When the gas-phase reaction Mg(EtCp)2 → Mg(EtCp) + EtCp is calculated with a collision-limit estimate on ωB97M-V//PBE0-D3(BJ) (remark: not checked against measurements), the log10 of the upper-bound first-order rate constant (s⁻¹) in the high-pressure limit at 200 °C is -17.0, the log10 of the upper-bound first-order rate constant (s⁻¹) in the high-pressure limit at 300 °C is -10.4 and the log10 of the upper-bound first-order rate constant (s⁻¹) in the high-pressure limit at 400 °C is -5.8. When gaseous Zn(CH2tBu)Cl (name: chloro(neopentyl)zinc) is calculated with PBE0-D3(BJ)//ωB97X-D3(BJ) (remark: not checked against measurements), the adiabatic ionization energy is 9.11 eV, the adiabatic electron affinity is 0.28 eV and the anion vertical detachment energy is 1.26 eV.